PBEsol on HSE06 geometries run on wurtzite AlN, Be(Al) defect, charge 0, spin 1/2, about C3v symmetry, nucleus: N with 3 Al at 1.88 to 1.89 Å, with the most spin finished: ¹⁴N isotropic hyperfine coupling constant = 15.6 MHz, dipolar hyperfine coupling T of ¹⁴N (A∥ = A_iso + 2T) = 27.8 MHz, CQ(¹⁴N) = 4.48 MHz, N↑ − N↓ in the atom's Voronoi cell = 0.604 electrons
r2SCAN on HSE06 geometries run on hexagonal BN, B(N)-B(N) complex, at the measured lattice, charge -1, spin 1/2, about Cs symmetry, nucleus: N with 3 B at 1.44 to 1.45 Å, 3.61 Å from the atom with the most spin, mean of 2 alike (remark: in a test radical the isotropic part was over 25% off the all-electron value) finished: ¹⁴N isotropic hyperfine coupling constant = 1.72 MHz, dipolar hyperfine coupling T of ¹⁴N (A∥ = A_iso + 2T) = 0.50 MHz
r2SCAN on HSE06 geometries run on wurtzite GaN (P63mc), Fe(Ga)-N(i) complex, charge -1, spin 3/2, about Cs symmetry, nucleus: N with 3 Ga at 1.91 Å and 1 Fe at 2.10 Å, 2.1 Å from the atom with the most spin (remark: in a test radical the isotropic part was over 25% off the all-electron value) finished: ¹⁴N isotropic hyperfine coupling constant = 8.02 MHz, dipolar hyperfine coupling T of ¹⁴N (A∥ = A_iso + 2T) = 1.02 MHz